First-principles data

We ran r²SCAN on LiCu$_{4}$FeO$_{8}$ (space group P2/m, No. 10) and found that its density is 4.56 g/cm³, its energy above competing phases is 116 meV/atom and its cohesive energy is 4.07 eV/atom. When Mo$_{4}$As$_{2}$Se$_{11}$ (space group P3, No. 143) is calculated with r2SCAN+D4, the density is 5.45 g/cm³ and the energy above competing phases is 30 meV/atom. When Rb$_{5}$TlO$_{4}$ (space group P2$_{1}$2$_{1}$2, No. 18) is calculated with r²SCAN, the density is 4.83 g/cm³, the energy above competing phases is 36 meV/atom and the cohesive energy is 2.88 eV/atom. When Ca$_{2}$PdBe$_{3}$ (space group P6$_{3}$/mmc, No. 194) is calculated with r²SCAN, the density is 3.51 g/cm³, the energy above competing phases is 226 meV/atom, the cohesive energy is 3.38 eV/atom and the states at Fermi level is 0.45 per eV per atom. When C15 ZrMn$_{2}$ is calculated with GGA-PBE, the density is 7.73 g/cm³, the energy above competing phases is -76 meV/atom, the cohesive energy is 4.85 eV/atom and the states at Fermi level is 0.87 per eV per atom. When K$_{2}$NiBr$_{2}$Cl$_{2}$ (space group I4/mmm, No. 139) is calculated with r2SCAN+rVV10, the density is 3.32 g/cm³, the energy above competing phases is -2 meV/atom and the cohesive energy is 3.38 eV/atom. We ran r2SCAN+rVV10 on Na$_{2}$NiTe$_{2}$ (space group C2/m, No. 12) and found that its density is 4.54 g/cm³, its energy above competing phases is 105 meV/atom and its cohesive energy is 3.08 eV/atom. We ran r²SCAN on UAlB$_{4}$ (space group Cmmm, No. 65) and found that its density is 8.37 g/cm³, its energy above competing phases is 24 meV/atom, its cohesive energy is 6.08 eV/atom and its states at Fermi level is 0.35 per eV per atom. We ran r²SCAN on GdPd5Cd4 (space group P4/m) and found that its density is 10.62 g/cm³, its energy above competing phases is 21 meV/atom, its cohesive energy is 3.42 eV/atom and its states at Fermi level is 0.43 per eV per atom. We ran r2SCAN+rVV10 on TlCdBr$_{3}$ (space group Cmcm, No. 63) and found that its density is 6.25 g/cm³, its energy above competing phases is 11 meV/atom and its cohesive energy is 2.65 eV/atom. We ran r2SCAN+rVV10 on Sr$_{2}$CuO$_{2}$I$_{2}$ (space group I4/mmm, No. 139) and found that its density is 5.44 g/cm³, its energy above competing phases is -27 meV/atom and its cohesive energy is 4.38 eV/atom. We ran r2SCAN+D3 on Na7Bi3O10 (space group C2/m) and found that its density is 5.94 g/cm³ and its energy above competing phases is 34 meV/atom.